Simulation summary

compound; symmetry; case; functional; result
NaTaI6; C2/m; +1% biaxial strain in the (010) plane; r2SCAN+D3(BJ); volume per atom 39 Å^3/atom
SrAuO2; C2/m; -; HSE06 hybrid DFT; theoretical minimum direct band gap 3.095 eV